When tetragonal HfZrSn2As2 (space group P4mm) is calculated with hybrid DFT (HSE06), the density of states N(E) averaged over approximately E_F ± 0.2 eV is 0.383 states/eV per atom.